Simulation summary

LAK on r2SCAN geometries predicts that an O atom (neighbours Ga at 1.94 Å (which has 4 O), Ga at 1.98 Å (4 O), Zn at 2.03 Å (4 O), In at 2.32 Å (4 O); 3.52 Å from the defect) at an O vacancy holding one H (charge 0; as H on metal; the missing O was bonded to 1 In and 2 Ga; nearest metals Ga at 1.7 Å, In at 2.3 Å, Ga at 2.5 Å, Ga at 3.5 Å and Zn at 3.6 Å) in InGaZnO₄ in a low-density amorphous state at 5.53 g/cm³ (remark: a learned potential made the glass; it may ionize in a larger cell; this form is never the stable one in HSE06) has a s-projected atomic spin population (PAW sphere) of 0.011 electrons and an on-site p spin magnetisation within the PAW radius of 0.060 electrons.
r2SCAN molecular dynamics predicts that the recoil ejection of Si(CH3)2 from the surface of amorphous SiO2 with 4.1 Si-CH3 per nm² (kick along the outward normal to the group Si(CH3)2 as a whole, which has 2 Si-O bonds to the surface and whose Si lies 2.64 Å below the highest atom, 1.45 nm² cell at 0 K, one trajectory after a recoil of 15.83 eV) (remark: a learned potential made the glass) has a max atomic displacement (slab atoms, at the time of SiO(CH₃)₂ escape) of 3.48 angstrom.
r2SCAN+rVV10 on rev-vdW-DF2 geometries predicts that an ordered monolayer of the carboxylic acid C12H24O2 (R-COOH → RCOO* + ½ H2, R = undecyl) on bare Ru(0001) substrate (5.29 molecules per nm², 1 per cell) (remark: this kind of calculation missed its lab check; such changes were mostly too negative) has a ΔΦ of -1.82 eV.